Simulation summary

PET-MAD-S 1.6 (machine-learned potential) gives tetragonal Zr2TaN3 [I4/mmm, no. 139] (+4.5% uniaxial strain along [100], other dimensions held) an energy relative to the unstrained cell of 25.76 meV/atom and a uniaxial stress, positive in tension of 15.01 GPa.
r2SCAN meta-GGA predicts that rhombohedral MgGeTi2O6 [R3, no. 146] has a volume of 11.0 Å³ per atom.
r2SCAN meta-GGA gives hexagonal CuMgO2 [P-6m2, no. 187] (P3m1 order with 50% unlike pairs) a computed band gap of 0.00 eV.
LDA+SOC gives a 2D slab of gallium antimonide (on the lattice of AlSb) (remark: doubtful) a density of states within about 0.2 eV of the Fermi level of 0.413 states/eV per atom.
PBE+D3(BJ) gives a 2D slab of antimony trisulfide an ionization potential of 5.81 eV.
GGA-PBE predicts that monoclinic Hf3SiO8 [C2/m, no. 12] (+2% biaxial strain in the (010) plane, other dimensions held) has a computed band gap of 2.65 eV.
CHGNet 0.3.0 (machine-learned potential) predicts that Hf3TiO8 [P-43m] has a volume of 10.9 Å³ per atom.
PBE+D3(BJ) gives Li2MgSn [P4/mmm] a density of states within about 0.2 eV of the Fermi level of 0.248 states/eV per atom.
GGA-PBE predicts that hexagonal Cu10ScSr [P6/mmm, no. 191] has a density of 6.992 g/cm³, a mean distance to the nearest neighbour of 2.568 Å, a lattice constant a of 5.074 Å, a lattice constant c of 8.182 Å and a mean distance from the Sc site to its 18 nearest neighbours of 3.132 Å.
MACE-MPA-0 (machine-learned potential) predicts that KScNb2O6 [P4/mmm] (remark: without LO-TO splitting) has a top optical phonon of 707 cm⁻¹.
PBE+D3(BJ) gives rhombohedral Cu3TeS3Cl [R3m, no. 160] (-0.8% biaxial strain in the (10-10) plane) a mean electron mass of 0.35 electron masses.
GW (G₀W₀@PBE) predicts that tetragonal Si2TiO6 [I4/mmm, no. 139] has a computed band gap of 1.47 eV.